Calculated properties

Within r²SCAN, diffusion of B along the (11-24)[1-100] symmetric tilt GB in hcp Ru (remark: this method missed its lab check) is found to have a ΔE for moving the solute from its most stable bulk Ru site to the segregation site (negative = downhill) of -2.31 eV.